When Cs₁₂CaHg₁₁Sb₁₂Se₃₆ (space group Cm) is calculated with hybrid DFT (HSE06), the cell volume per atom is 34.8 Å^3/atom.

When the (100) surface of ZrSi26C27 (space group F-43m) is calculated with DFT (r2SCAN) (remark: may be polar), the specific surface energy is 3.46 J m⁻².

We ran r²SCAN0 on Sr3CaO4 (space group Pm-3m) and found that its cell volume per atom is 16.2 Å^3/atom.

We ran r²SCAN+rVV10 on Mg2CdZn2Se5 (space group I-4m2) and found that its cell volume per atom is 25.0 Å^3/atom.